Calculated properties

Within PBEsol+DMFT, substitutional Nb on the Ti site in TiCo₄Au (F-43m) (1 in every 4 substituted) is found to have a largest lasting moment of a d shell in the paramagnet of 0.659 μB and a largest instantaneous moment of a d shell of 1.765 μB.
Substitutional vanadium on the Ti site in TiNb₃S₆ (P6₃22) (1 in every 4 substituted) was studied in PBEsol+DMFT, where its largest lasting moment of a d shell in the paramagnet equals 2.157 μB and its largest instantaneous moment of a d shell equals 2.521 μB.
A neutral Sr interstitial in SrRuAlO6 (P312) (27-atom cell) was studied in PBEsol+DMFT, where its largest lasting moment of a d shell in the paramagnet equals 1.227 μB and its largest instantaneous moment of a d shell equals 1.977 μB.
A (001) film of Fe2Pd6Ag (about 8 Å thick (on the ordered crystal's own axes)) was studied in PBEsol+DMFT, where its largest lasting moment of a d shell in the paramagnet equals 3.098 μB and its largest instantaneous moment of a d shell equals 3.171 μB.
vanadium(IV) sulfide (VS₂) (Cmcm) was studied in PBEsol+DMFT, where its largest lasting moment of a d shell in the paramagnet equals 0.472 μB, its largest instantaneous moment of a d shell equals 1.806 μB and its mass enhancement of the quasiparticles equals 1.473.
Within PBEsol+DMFT, the (0 1 0) face of CrGa₂Sb₂ (Ibam) (d_slab = 5.8 Å) is found to have a largest lasting moment of a d shell in the paramagnet of 2.342 μB and a largest instantaneous moment of a d shell of 2.864 μB.
Cr2PtRh5 (P4/mmm) (far pair) was studied in PBEsol+DMFT, where its largest lasting moment of a d shell in the paramagnet equals 2.177 μB and its largest instantaneous moment of a d shell equals 2.922 μB.
Within PBEsol+DMFT, AgCuF6 (C2) is found to have a largest lasting moment of a d shell in the paramagnet of 0.271 μB and a largest instantaneous moment of a d shell of 0.962 μB.
Within PBEsol+DMFT, a neutral Se interstitial in 2H-VSe2 (P63/mmc) (24-atom cell) is found to have a largest lasting moment of a d shell in the paramagnet of 0.580 μB and a largest instantaneous moment of a d shell of 1.920 μB.
MnNi3Se4 (P-43m) was studied in PBEsol+DMFT, where its largest lasting moment of a d shell in the paramagnet equals 0.279 μB, its largest instantaneous moment of a d shell equals 2.147 μB and its mass enhancement of the quasiparticles equals 1.379.
Within PBEsol+DMFT, substitutional Ir on the vanadium site in MgVO₃ (Cmcm) (1 in every 6 substituted) is found to have a largest lasting moment of a d shell in the paramagnet of 1.016 μB and a largest instantaneous moment of a d shell of 1.599 μB.
CrAl (Imma) was studied in PBEsol+DMFT, where its largest lasting moment of a d shell in the paramagnet equals 0.353 μB and its largest instantaneous moment of a d shell equals 1.985 μB.